Computed values

Calculations on one Au atom on free-standing monolayer 1H-WSe2 with a vacancy of one W and all its six Se neighbours with RPBE on r2SCAN+rVV10 geometries (remark: the same calculation in r2SCAN+rVV10 missed its lab check; the empty opening is metastable) yield an E_bind at the most favourable binding site, free-atom reference, positive when bound of 4.31 eV and a most favourable site energy, adatom on the perfect sheet taken as zero of -4.05 eV.
With r2SCAN+rVV10, we obtain for SiCl4 on dried a-SiO2, free OH density 1.4 × 10¹⁴ cm⁻², with strained, exposed Si (coverage 0.69 per nm², intact) (remark: this method missed its lab check; one small patch, and a learned potential made the glass; the surface is metastable, as it has a lower form; at best metastable, as a reacted form is lower in r2SCAN+rVV10) an E_ads (negative for stable adsorption) of -0.56 eV.